Calculated properties

crystal	case	theory	⁶⁹Ga nuclear quadrupole coupling eQV_zz/h [MHz]	net spin within the atom's Voronoi cell [electrons]
gallium(III) nitride (GaN)	gallium-site iridium, charge -1, spin 3/2, about C3v symmetry, nucleus: Ga with 4 N at 1.95 Å, 5.25 Å from the atom with the most spin	DD-PBE0 on HSE06 geometries	-0.75	0.003